Calculated properties

| crystal | system | method | remark | energy relative to the main interface site (in place of Ti, in the second atomic layer of C49-TiSi2) [eV] | energy relative to the main interface site (in place of Ti, in the interior of C49-TiSi2) [eV] |
|---|---|---|---|---|---|
| substitutional La on the Ti site at the C49-TiSi2(010)/Si(001) interface | 1.69 × 10¹⁴ atoms per square centimeter | HSE06 | the contact is strongly strained; a lone dopant may differ; an idealized interface; the same calculation in r2SCAN failed its lab check | 0.00 | 3.51 |